Calculated properties

optB88-vdW gives the (010) surface of Y2RhSn [P21/m] (7.7 Å film) a work function of 3.59 eV.
AM05 gives the (11-20) surface of LiReO3 [R3c] (10.1 Å film) a work function of 4.39 eV.
DFT-HSE06 gives the (100) surface of YbRu2Ge2 [I4/mmm] (6.3 Å film) a work function of 4.28 eV.
DFT-PBEsol gives a (10-10)-oriented slab of Ti6Bi2P (thickness t ≈ 12 Å (ordered-cell indices), Sc substitution at the outermost Ti sites) a work function of 3.62 eV.
DFT-PBEsol gives the (100) surface of TiFePt2 [I4/mmm] (7.7 Å film) (remark: doubtful) a work function of 4.73 eV.
HSE12s gives the (311) surface of Cr [Im-3m] (5.5 Å film) a work function of 4.09 eV. Experiment gives Cr (Im-3m) a work function of 4.5 eV (in vacuum).
r2SCAN+SOC predicts that the (10-10) surface of Ti2CSb [P63/mmc] (11.1 Å film) has a work function of 3.37 eV.
rVV10 predicts that the (10-10) Pd3In surface [P63/mmc] (film 9.8 angstroms in thickness) has a work function of 4.89 eV.
r2SCAN+D3(BJ) predicts that the (010) surface of CaMg3Zn [P21/m] (6.4 Å film) has a work function of 3.29 eV.
DFT (LDA) predicts that a neutral Sb-on-S antisite defect (site 3 of 4) in a sheet of Sb6S4Se2Te3 (30-atom simulation cell) (remark: doubtful) has a work function of 5.15 eV.
DFT-r2SCAN predicts that the (001) Ni2Cu surface [C2/c] (film 10.1 angstroms in thickness) has a work function of 4.89 eV.
DFT-PBEsol gives the (10-10) surface of BaCrS3 [P63/mmc] (17.1 Å film) a work function of 4.09 eV.